DFT results

* TiPd2 (I4/mmm), ε_[001] = -1%, uniaxial: LDA+SOC density of states within about 0.2 eV of the Fermi level 0.724 states/eV per atom, mean Fermi velocity 3.083 10⁵ m/s
* YScGaN3 (P3m1), ε_[1-100] = +1.5%, uniaxial: ωB97X calculated smallest direct gap 7.600 eV
* TaNbMo2C3 (R3m): GGA-PBEsol formation energy -0.29 eV/atom
* rhombohedral KIO3: GGA-PBEsol (remark: without LO-TO splitting) highest zone-center phonon frequency 694 cm-1